When Zr substituting for W in WMoN2 (P63/mmc) (1 in 8) is calculated with PBEsol, the mean density of states in a window of roughly ±0.4 eV centred on E$_F$ is 0.403 states/eV per atom.
When Ti$_3$Co$_2$NiSi$_3$ (Amm2) is calculated with LDA, the mean density of states in a window of roughly ±0.4 eV centred on E$_F$ is 0.724 states/eV per atom.
We ran PBE+SOC on Mo2Pt3Au3 (P4mm) and found that its mean density of states in a window of roughly ±0.4 eV centred on E$_F$ is 1.515 states/eV per atom.
When a substitutional arsenic impurity at the selenium site in NbWS$_3$Se (P3m1) (25% As substitution) is calculated with LDA (remark: doubtful), the mean density of states in a window of roughly ±0.4 eV centred on E$_F$ is 0.515 states/eV per atom.
When LaPtInSi2 (Pmm2) is calculated with revPBE, the mean density of states in a window of roughly ±0.4 eV centred on E$_F$ is 0.344 states/eV per atom.
When LaPd$_2$Ge$_2$ (Fmmm) (with +1.6% equibiaxial strain parallel to (110) in the ordered crystal's frame) is calculated with SCAN, the mean density of states in a window of roughly ±0.4 eV centred on E$_F$ is 0.571 states/eV per atom.
We ran PBE on η-Hf3N2 (R-3m) and found that its mean density of states in a window of roughly ±0.4 eV centred on E$_F$ is 0.364 states/eV per atom.
When Cs substituting for Ba in Ba2Ag2PBi (P-6m2) (25% Cs) is calculated with r2SCAN+D4, the mean density of states in a window of roughly ±0.4 eV centred on E$_F$ is 0.190 states/eV per atom.
We ran PBE on Nb substituting for Ta (12-fold site) in Ta3W4Mo (Pmm2) (16.7% Nb) and found that its mean density of states in a window of roughly ±0.4 eV centred on E$_F$ is 0.766 states/eV per atom.
When a substitutional silver impurity at the platinum site in orthorhombic platinum silicide (12.5% Ag substitution) is calculated with rev-vdW-DF2, the mean density of states in a window of roughly ±0.4 eV centred on E$_F$ is 0.285 states/eV per atom.
When a substitutional nitrogen impurity at the oxygen site (site 1 of 3) in WIr$_3$O$_8$ (Cmmm) (1/16 substitution) is calculated with r2SCAN+rVV10, the mean density of states in a window of roughly ±0.4 eV centred on E$_F$ is 0.369 states/eV per atom.
When Ti$_5$NbN$_6$ (P-3m1) is calculated with PBE, the mean density of states in a window of roughly ±0.4 eV centred on E$_F$ is 0.441 states/eV per atom, the Hill-averaged shear modulus G$_H$ is 181.3 GPa, the VRH Young's modulus is 447.8 GPa, the C$_{11}$ is 512.0 GPa, the C$_{12}$ is 147.8 GPa and the C$_{13}$ is 182.1 GPa.
When a substitutional phosphorus impurity at the sulfur site (next to 3 W) in TaWS$_2$Se$_2$ (P3m1) (1/8 substitution) is calculated with PBE+D3(BJ), the mean density of states in a window of roughly ±0.4 eV centred on E$_F$ is 0.443 states/eV per atom.
We ran LDA (VWN) on Ta2NbGe6 (C222) and found that its mean density of states in a window of roughly ±0.4 eV centred on E$_F$ is 0.349 states/eV per atom.
We ran rev-vdW-DF2 on a substitutional hafnium impurity at the zirconium site in zirconium trichloride (P6$_3$/mcm) (25% Hf doping, +1.6% biaxial strain in the (0001) plane) (remark: doubtful) and found that its mean density of states in a window of roughly ±0.4 eV centred on E$_F$ is 0.695 states/eV per atom.
When ZrTa$_3$Si$_2$ (Pmc2$_1$) is calculated with PBE, the mean density of states in a window of roughly ±0.4 eV centred on E$_F$ is 0.590 states/eV per atom.
When a neutral zirconium-site vacancy in zirconium disilicide (Cmcm) (30 atoms/cell) is calculated with r2SCAN+D3(BJ)-ATM, the mean density of states in a window of roughly ±0.4 eV centred on E$_F$ is 0.228 states/eV per atom.
We ran r²SCAN on As substituting for Sn (3-fold site) in Ge2Si3C3Sn2 (R3m) (1 in 8) and found that its mean density of states in a window of roughly ±0.4 eV centred on E$_F$ is 0.124 states/eV per atom.
We ran PBE on a neutral O interstitial in Mo3CrN4 (P-3m1) (32-atom cell) and found that its mean density of states in a window of roughly ±0.4 eV centred on E$_F$ is 0.454 states/eV per atom, its spin polarization near the Fermi level is 2.76 %, its total magnetization of the cell is 0.173 μB and its maximum spin magnetic moment on a single atom is 1.626 μB.
When a substitutional arsenic impurity at the silicon site in tetragonal tungsten disilicide (10% As substitution) is calculated with PBEsol, the mean density of states in a window of roughly ±0.4 eV centred on E$_F$ is 0.206 states/eV per atom.
When Rh2P (Fm-3m) is calculated with rSCAN, the mean density of states in a window of roughly ±0.4 eV centred on E$_F$ is 0.314 states/eV per atom.
We ran rev-vdW-DF2 on D023 zirconium trialuminide (I4/mmm) and found that its mean density of states in a window of roughly ±0.4 eV centred on E$_F$ is 0.266 states/eV per atom.
We ran PBE on Co$_4$AlSiO$_8$ (F-43m) and found that its mean density of states in a window of roughly ±0.4 eV centred on E$_F$ is 0.587 states/eV per atom, its spin polarization near the Fermi level is -88.35 %, its ω$_{max}$(Γ) of the simulation cell is 756.1 cm^-1, its maximum spin magnetic moment on a single atom is 2.614 μB and its E$_{mix}$ (ref. Co$_2$AlO$_4$ and Co$_2$SiO$_4$, both Fd-3m) is -1.874 meV/atom.
We ran GFN1-xTB (tight binding) on NbWMo$_2$Se$_8$ (Pmm2) and found that its mean density of states in a window of roughly ±0.4 eV centred on E$_F$ is 0.357 states/eV per atom.